Simulation summary

We ran r2SCAN+rVV10 on a freestanding Hf0.5Zr0.5O2 membrane with (011) faces and 8 cation layers, derived from the monoclinic P21/c polymorph (Hf and Zr in alternate planes, at +3% biaxial strain, bare) (remark: not checked against measurements) and found that its ⟨d_bond⟩ in cation layer 7 from the higher-E_vac face is 2.136 Å and its ⟨d_bond⟩ in cation layer 8 from the higher-E_vac face is 2.068 Å. We ran r2SCAN+rVV10 on a freestanding HfO2 membrane with (-101) faces and 8 cation layers, derived from the monoclinic P21/c polymorph (with 3 NH3 taken up on each face per 35 Å² cell) (remark: not checked against measurements; some molecules are loosely bound and turn easily; sensitive to the arrangement of H) and found that its ⟨d_bond⟩ in cation layer 7 from the higher-E_vac face is 2.125 Å and its ⟨d_bond⟩ in cation layer 8 from the higher-E_vac face is 2.146 Å. When a free-standing (011) film of 16 cation layers cut from monoclinic (P21/c) ZrO2 (bare) is calculated with r2SCAN+rVV10 (remark: not checked against measurements), the mean cation–anion bond length in cation layer 7 (numbered from the surface, average of the two faces) is 2.143 Å and the mean cation–anion bond length in cation layer 8 (numbered from the surface, average of the two faces) is 2.143 Å.